PtCu (space group No. 99), uniaxial [100] strain of -4.5%, laterally clamped by DFT (LDA) => mean distance to the closest neighbouring atom 2.511 Å, minimum distance from Cu to its nearest neighbors 2.400 Å, distance from copper to the furthest atom in its first coordination sphere 2.725 Å
B<sub>2</sub>NP (space group No. 160), +1.6% uniaxial deformation along [0001] by GFN1-xTB (tight binding) => volume 9.1 Å^3/atom